DFT results

Task: estimate the r²SCAN+rVV10 result for tetrakis(dimethylamido)hafnium adsorbed on amorphous Si₃N₄ surface with 4.3 F atoms and 4.3 NH groups per nm² (supercell area of 1.16 nm²) (remark: one patch of a glass that a learned potential made; the slab has a lower form).
Answer: change in the cell's dipole moment on adsorption (positive if its positive end points outward) 0.45 e Å, vibrational zero-point term in the adsorption energy 0.14 eV and entropy change on adsorption (harmonic approximation, 250 °C, 1 bar) -268 J/(mol K)

Task: estimate the r²SCAN+rVV10 result for benzotriazole adsorbed on amorphous HfO₂ with 6.7 OH per 100 Å² of surface (supercell area of 1.19 nm²) (remark: one patch of a glass that a learned potential made).
Answer: change in the cell's dipole moment on adsorption (positive if its positive end points outward) 0.30 e Å, vibrational zero-point term in the adsorption energy 0.07 eV and entropy change on adsorption (harmonic approximation, 250 °C, 1 bar) -199 J/(mol K)

Task: estimate the r²SCAN+rVV10 result for H2O adsorbed on a full inhibitor layer of acetic acid (bound by AcOH → C2H3O2* + ½ H2; 5.6 per nm²) on clean TiN (100) facet (supercell area of 1.78 nm²).
Answer: change in the cell's dipole moment on adsorption (positive if its positive end points outward) -0.25 e Å, work function change upon adsorption 0.25 eV, vibrational zero-point term in the adsorption energy 0.09 eV and entropy change on adsorption (harmonic approximation, 250 °C, 1 bar) -138 J/(mol K)

Task: estimate the r²SCAN+rVV10 result for H2O adsorbed on a full inhibitor layer of acetic acid (bound by AcOH → C2H3O2* + ½ H2; 7.6 per nm²) on bare Ru(0001) surface (supercell area of 1.57 nm²) (remark: includes a rearrangement of the surface).
Answer: change in the cell's dipole moment on adsorption (positive if its positive end points outward) 0.07 e Å, work function change upon adsorption -0.08 eV, vibrational zero-point term in the adsorption energy 0.14 eV and entropy change on adsorption (harmonic approximation, 250 °C, 1 bar) -167 J/(mol K)

Q: What does r²SCAN+rVV10 give for dichlorobis(cyclopentadienyl)hafnium adsorbed on amorphous SiO₂ with 4.1 OH per 100 Å² of surface (supercell area of 1.45 nm²) (remark: one patch of a glass that a learned potential made; the reference surface relaxed to a lower form; the slab has a lower form)?
A: The change in the cell's dipole moment on adsorption (positive if its positive end points outward) is 0.12 e Å, the vibrational zero-point term in the adsorption energy is 0.03 eV and the entropy change on adsorption (harmonic approximation, 250 °C, 1 bar) is -201 J/(mol K).

Task: estimate the r²SCAN+rVV10 result for phenylphosphonic acid adsorbed on bare Mo(110) surface (supercell area of 1.12 nm²).
Answer: change in the cell's dipole moment on adsorption (positive if its positive end points outward) 0.81 e Å, work function change upon adsorption -1.35 eV, vibrational zero-point term in the adsorption energy -0.11 eV and entropy change on adsorption (harmonic approximation, 250 °C, 1 bar) -231 J/(mol K)

Task: estimate the r²SCAN+rVV10 result for (cyclopentadienyl)tris(dimethylamido)hafnium adsorbed on amorphous Si2N2O with 1.7 NH2, 3.4 OH and 3.4 NH per nm² (1.18 nm² cell) (remark: one patch of a glass that a learned potential made; the slab has a lower form).
Answer: change in the cell's dipole moment on adsorption (positive if its positive end points outward) 0.46 e Å, vibrational zero-point term in the adsorption energy 0.04 eV and entropy change on adsorption (harmonic approximation, 250 °C, 1 bar) -222 J/(mol K)

Q: What does r²SCAN+rVV10 give for NH3 adsorbed on a full inhibitor layer of (dimethylamino)trimethylsilane (bound by SiMe3(NMe2) → SiC5H14N* + ½ H2; 2.0 per nm²) on bare W(110) surface (supercell area of 1.48 nm²) (remark: includes a rearrangement of the surface)?
A: The change in the cell's dipole moment on adsorption (positive if its positive end points outward) is 0.06 e Å, the work function change upon adsorption is -0.07 eV, the vibrational zero-point term in the adsorption energy is 0.10 eV and the entropy change on adsorption (harmonic approximation, 250 °C, 1 bar) is -150 J/(mol K).

Task: estimate the r²SCAN+rVV10 result for Si2Cl6 adsorbed on bare Cu(111) surface (supercell area of 0.88 nm²) (remark: a lower, reacted state exists).
Answer: change in the cell's dipole moment on adsorption (positive if its positive end points outward) 0.26 e Å, work function change upon adsorption -0.52 eV, vibrational zero-point term in the adsorption energy 0.00 eV and entropy change on adsorption (harmonic approximation, 250 °C, 1 bar) -173 J/(mol K)

Task: estimate the r²SCAN+rVV10 result for AsH3 adsorbed on Si(100)-(2×1) with two H per dimer, one on each dimer atom (supercell area of 1.18 nm²).
Answer: change in the cell's dipole moment on adsorption (positive if its positive end points outward) 0.03 e Å, vibrational zero-point term in the adsorption energy 0.03 eV and entropy change on adsorption (harmonic approximation, 250 °C, 1 bar) -120 J/(mol K)